Formula	System	Theory	Remark	Common logarithm of the reaction probability per surface collision from the gas phase at 300 °C, layer blocking not included
the reaction CH3OH* → CH2OH* + H* on Ir(111) precovered with 1.9 (MeCp) per nm²	1.61 nm² cell	harmonic transition-state theory on optB88-vdW//rev-vdW-DF2	the same calculation in rev-vdW-DF2 missed its lab check on clean surfaces' barriers; any barrier to entering the layer is left out	-5.2
reaction RuCp2* → Ru(cyclo[CCHCHCHCH])(Cp)* + H* on Ru(10-15) precovered with 11.8 H per nm²	surface cell area 1.69 nm²	harmonic transition-state theory on r²SCAN+rVV10//rev-vdW-DF2	the same calculation in rev-vdW-DF2 missed its lab check on clean surfaces' barriers; may be too fast, as any rise to the separated fragments isn't counted	0.0
reaction MoCp2Cl2* → MoCpCl2* + (Cp)* on Mo(110) precovered with 3.4 C2H5 per nm²	surface cell area 1.75 nm²	harmonic transition-state theory on rev-vdW-DF2	this method missed its lab check on clean surfaces' barriers; any barrier to entering the layer is left out; only an estimate, as no saddle converged; may be too fast, as any rise to the separated fragments isn't counted	0.0